Calculated properties

1. Ba2NiAg3Si2 in P3m1, #156: r2SCAN formation energy from the elements -0.20 eV per atom
2. MgLa2 in I4/mmm, #139: PBEsol mean density of states in a window of roughly ±0.2 eV centred on E_F 1.204 states/eV per atom, mean magnitude of the group velocity on the Fermi surface 3.367 10⁵ m/s
3. Hf3Nb2O10 in R-3m: PET-OMat-S (machine-learned potential) (remark: without LO-TO splitting) ω_max(Γ) 581 cm^-1
4. C6Cl6 in P21/c, #14: HSE06+D3 calculated smallest valence-to-conduction band gap at the same k-point 4.646 eV